{"formula": "LaPdGa", "sg": "P-6m2, No. 187", "xc": "DFT-PBEsol", "wavenumber of the lowest-lying optical phonon at the Brillouin zone centre (negative if imaginary) [cm⁻¹]": 98.95}
{"formula": "n = 3 Ruddlesden–Popper Sr4Ti3O10", "case": "(001)-plane biaxial strain: -0.5%", "xc": "TM", "strain energy E_s [meV atom⁻¹]": 0.815, "⟨σ_∥⟩ (tension positive) [GPa]": -1.746}
{"formula": "InAl4P2Sb3", "sg": "R3m, No. 160", "case": "at 4 gigapascals", "xc": "PET-OMat-S (machine-learned potential)", "volume per atom [Å³ per atom]": 25.7}
{"formula": "Sr2CaZr3N6", "sg": "C2/m, No. 12", "xc": "PET-OMat-S (machine-learned potential)", "incompressibility [GPa]": 149}
{"formula": "Sr2MgBi2", "sg": "Cmc21", "xc": "r2SCAN+SOC", "E_form [eV per atom]": -0.94}
{"formula": "Co2P2O7 (cobalt pyrophosphate)", "sg": "C2/m, No. 12", "xc": "SCAN+rVV10", "net spin moment [μ_B/atom]": 0.55}
{"formula": "BaMnPF", "sg": "P4/nmm, No. 129", "xc": "optPBE-vdW", "calculated band gap [eV]": 0.00}
{"formula": "ilmenite zinc metastannate", "case": "(0001)-plane biaxial strain: -1.5%", "xc": "DFT (r2SCAN)", "strain energy E_s [meV atom⁻¹]": 6.162, "⟨σ_∥⟩ (tension positive) [GPa]": -5.835}
{"formula": "Ga5C3N", "sg": "P63mc, No. 186", "xc": "DFT-PBEsol", "incompressibility [GPa]": 153}
{"formula": "InAlS3", "sg": "R3c, No. 161", "case": "-3% [0001] uniaxial strain", "xc": "HSE06+BSE", "RI at 589 nm (incl. excitons)": 3.025}
{"formula": "Mg2In2Br5Cl", "sg": "I4/mmm", "xc": "hybrid DFT (HSE06)", "calculated band gap [eV]": 3.82}
{"formula": "Zn2SO", "sg": "Pm, No. 6", "xc": "DFT-PBEsol", "v_L (polycrystal) [km/s]": 5.547, "transverse elastic wave velocity in the polycrystal [km/s]": 2.693, "Debye temperature from elastic wave velocities [K]": 364.5}